Computed values

## monoclinic Ga26O3N21 (Pm)
r²SCAN results
shear modulus: 88 GPa
Young's modulus: 226 GPa

## hexagonal CoWTe4 (P63/mmc)
r2SCAN+rVV10 results
shear modulus: 27 GPa
Young's modulus: 67 GPa